| formula | space group | functional | G [GPa] | Young's modulus E [GPa] |
|---|---|---|---|---|
| SrCu6HgIn6O14 | R-3, rhombohedral | DFT (PBEsol) | 33 | 92 |
| Pd3Hg | I4/mmm, tetragonal | r2SCAN meta-GGA | 40 | 112 |
| YNi3B2 | P6/mmm, hexagonal | r2SCAN meta-GGA | 96 | 249 |
| Ti5W7O20(PO4)8 | P-1, triclinic | r2SCAN+U | 61 | 134 |